r²SCAN+rVV10 run on Rb2PbUSe4 (P2/m) finished: U–Se nearest-neighbor distance = 2.80 angstrom, Pb–Se nearest-neighbor distance = 3.06 angstrom, Rb–Se nearest-neighbor distance = 3.34 angstrom
r²SCAN+rVV10 run on Rb3CeHo3Se8 (R-3m) finished: Ho–Se nearest-neighbor distance = 2.85 angstrom, Ce–Se nearest-neighbor distance = 2.86 angstrom, Rb–Se nearest-neighbor distance = 3.42 angstrom
DFT-r2SCAN run on Y6GaS5 (C2/m) finished: Y–Ga nearest-neighbor distance = 2.79 angstrom, Y–S nearest-neighbor distance = 2.80 angstrom
r²SCAN+rVV10 run on C13H15NO2 (P-1) finished: H–O nearest-neighbor distance = 1.00 angstrom, C–H nearest-neighbor distance = 1.08 angstrom, C–N nearest-neighbor distance = 1.29 angstrom, d_NN(C–C) = 1.35 angstrom, C–O nearest-neighbor distance = 1.36 angstrom
r²SCAN+rVV10 run on C12H24Br2FeN24O6 (P-1) finished: O–H nearest-neighbor distance = 0.98 angstrom, C–H nearest-neighbor distance = 1.08 angstrom, d_NN(N–N) = 1.25 angstrom, C–N nearest-neighbor distance = 1.30 angstrom, Fe–N nearest-neighbor distance = 1.94 angstrom, H–Br nearest-neighbor distance = 2.26 angstrom
DFT-r2SCAN run on Ba2CaCrO6 (Fm-3m) finished: Cr–O nearest-neighbor distance = 1.83 angstrom, Ca–O nearest-neighbor distance = 2.27 angstrom, Ba–O nearest-neighbor distance = 2.91 angstrom
DFT-r2SCAN run on LiSrY2(BO3)3 (P321) finished: B–O nearest-neighbor distance = 1.36 angstrom, Li–O nearest-neighbor distance = 1.92 angstrom, Y–O nearest-neighbor distance = 2.25 angstrom, Sr–O nearest-neighbor distance = 2.62 angstrom
r²SCAN+U run on NbVO4 (C2) finished: Nb–O nearest-neighbor distance = 1.93 angstrom, V–O nearest-neighbor distance = 1.97 angstrom
DFT-r2SCAN run on MgAlF5 (P212121) finished: Al–F nearest-neighbor distance = 1.74 angstrom, Mg–F nearest-neighbor distance = 1.90 angstrom
r²SCAN+U run on Cs3NpCl8 (Cc) finished: Np–Cl nearest-neighbor distance = 2.58 angstrom, Cs–Cl nearest-neighbor distance = 3.37 angstrom
r²SCAN+rVV10 run on CsYSe4 (P4/nbm) finished: d_NN(Se–Se) = 2.40 angstrom, Y–Se nearest-neighbor distance = 2.97 angstrom, Cs–Se nearest-neighbor distance = 3.68 angstrom
r²SCAN+rVV10 run on CsHf2Br9 (P2/c) finished: Hf–Br nearest-neighbor distance = 2.49 angstrom, Cs–Br nearest-neighbor distance = 3.74 angstrom
DFT-r2SCAN run on Pd5Cu2Bi (I4/mmm) finished: Pd–Cu nearest-neighbor distance = 2.58 angstrom, Pd–Bi nearest-neighbor distance = 2.88 angstrom, d_NN(Pd–Pd) = 2.88 angstrom
DFT-r2SCAN run on Sr2AgF6 (P-1) finished: Ag–F nearest-neighbor distance = 2.12 angstrom, Sr–F nearest-neighbor distance = 2.39 angstrom
DFT-r2SCAN run on LiVTe2 (C2/m) finished: V–Te nearest-neighbor distance = 2.78 angstrom, Li–Te nearest-neighbor distance = 2.93 angstrom
DFT-r2SCAN run on YSiBO5 (P31) finished: B–O nearest-neighbor distance = 1.44 angstrom, Si–O nearest-neighbor distance = 1.60 angstrom, Y–O nearest-neighbor distance = 2.28 angstrom